Simulation summary

At the optB88-vdW//r2SCAN+rVV10 level, bis(tert-butylimido)bis(dimethylamido)molybdenum adsorbed on amorphous HfO$_2$ with 6.7 OH/nm² (2.39 nm² surface unit cell) (remark: not checked against measurements; one patch of a glass that a learned potential made) shows a molecular adsorption energy (negative if bound) of -1.69 eV.